Computed values

We ran DFT (r2SCAN) on PdNbTi2 [P4/mmm, No. 123] and found that its cell parameter a is 3.188 angstrom, its c is 6.452 angstrom, its calculated density is 7.473 g/cm^3, its mean nearest-neighbour (NN) spacing is 2.770 angstrom and its shortest interatomic distance is 2.767 angstrom.

When iron substituting for iridium in IrCoSr3O6 [R-3c, No. 167] (1 in every 4 substituted) is calculated with DFT (r2SCAN), the cell parameter a is 9.596 angstrom, the c is 10.93 angstrom, the average distance from the dopant site to its 6 nearest neighbors is 1.917 angstrom and the ΔV/V (per-atom volumes) is -1.187 %.